Computed values

At the LDA level, In2Ga3N5 in C2 (remark: doubtful: it includes the strain energy of another functional's geometry) shows a formation energy per atom of -0.5 eV/atom. According to PET-OMat-S+D3(BJ) (machine-learned potential), the copper gallium selenide CuGa5Se8 in No. 111 has a formation energy per atom of -0.5 eV/atom. According to PBE, KBiTi2Se6 in P4/mmm has a formation energy per atom of -0.7 eV/atom. At the PBE+D3(BJ) level, the indium gallium arsenide In2GaAs3 in No. 156 shows a formation energy per atom of -0.2 eV/atom. At the r2SCAN level, Na3YCl6 (sodium yttrium chloride) in No. 148 shows a formation energy per atom of -2.3 eV/atom. According to r2SCAN, Ni3CdGe4Se8 in Pm (remark: doubtful: it includes the strain energy of another functional's geometry) has a formation energy per atom of -0.1 eV/atom. At the r2SCAN level, the niobium tungsten vanadium oxide Nb2WVO8 in No. 35 shows a formation energy per atom of -2.7 eV/atom. According to r2SCAN, the yttrium scandium gallium nitride YSc2Ga2N5 in No. 160 has a formation energy per atom of -1.3 eV/atom. At the PBEsol level, BaMgTe2O7 in No. 40 (remark: doubtful: it includes the strain energy of another functional's geometry) shows a formation energy per atom of -1.9 eV/atom. At the PBE level, Au3Cu3Sn2 intermetallic in No. 6 shows a formation energy per atom of 0.0 eV/atom. According to SevenNet-l3i5 (machine-learned potential), InAl5P2As4 in No. 25 has a formation energy per atom of -0.5 eV/atom. According to WC, Sr2TiNbO6 in P4/mmm (remark: doubtful: it includes the strain energy of another functional's geometry) has a formation energy per atom of -3.2 eV/atom. According to PBEsol, the silver indium silicide AgInSi in No. 107 has a formation energy per atom of 0.2 eV/atom. According to PBE, Hf4Sn2SiGeO16 in No. 115 (remark: doubtful: it includes the strain energy of another functional's geometry) has a formation energy per atom of -2.5 eV/atom. At the PBE level, Pt2Bi intermetallic in No. 129 shows a formation energy per atom of -0.1 eV/atom. According to revTPSS, the cadmium cobalt oxide CdCoO2 in No. 123 (remark: not the ground state; doubtful: it includes the strain energy of another functional's geometry) has a formation energy per atom of -0.6 eV/atom. According to LDA, Heusler LiAg2Sn has a formation energy per atom of -0.3 eV/atom. According to r2SCAN, Sc2Ge2Te5 in P-3m1 (P-3m1 order with 0% unlike pairs) (remark: doubtful: it includes the strain energy of another functional's geometry) has a formation energy per atom of -0.7 eV/atom. According to PBEsol, HfZrTa2Si4 in Pmm2 has a formation energy per atom of -0.4 eV/atom. At the r2SCAN level, the indium gallium aluminum arsenide In2GaAlAs4 in No. 115 shows a formation energy per atom of -0.4 eV/atom. According to SCAN, the lanthanum scandium aluminum oxide La2ScAlO6 in No. 148 has a formation energy per atom of -3.8 eV/atom. At the r2SCAN level, BaSrPb2O6 in Pmma (Pmma order with 67% unlike pairs) shows a formation energy per atom of -1.9 eV/atom. According to PBE, the cobalt nickel silicide CoNi4Si10 in No. 166 (remark: doubtful: it includes the strain energy of another functional's geometry) has a formation energy per atom of -0.4 eV/atom. At the PET-OMat-S (machine-learned potential) level, Pt7Sb in Fm-3m shows a formation energy per atom of -0.1 eV/atom.